Calculated properties

Au₄Cu₂Li₃ [C2/m] by WC => density of states within about 0.2 eV of the Fermi level 0.248 states/eV per atom
Nb₃MoRu₂ [P4/mmm] by DFT (LDA) (remark: doubtful) => density of states within about 0.2 eV of the Fermi level 0.798 states/eV per atom
Nb₂TaSiGe₅ [C2], -2.4% biaxial strain parallel to (001) by DFT (LDA) => density of states within about 0.2 eV of the Fermi level 0.410 states/eV per atom
Pd₂Ge₃ [P6₃/mmc] by HSEsol => density of states within about 0.2 eV of the Fermi level 0.272 states/eV per atom
ZnSbAs [P3m1], -1.5% biaxial strain parallel to (0001) by DFT-PBEsol => density of states within about 0.2 eV of the Fermi level 0.360 states/eV per atom, mean Fermi velocity 9.805 10⁵ m/s, energy relative to the unstrained cell 2.955 meV/atom, mean in-plane stress, positive in tension -1.496 GPa
V7Mo [I4/mmm] by OFR2 => density of states within about 0.2 eV of the Fermi level 1.579 states/eV per atom
Tl₂Se [P3̄m1] by MS2 => density of states within about 0.2 eV of the Fermi level 0.075 states/eV per atom
ordered SnS₀.₅Se₁.₅ [P3m1], with the lattice vectors of W₂SSe₃ by DFT (LDA) => density of states within about 0.2 eV of the Fermi level 0.524 states/eV per atom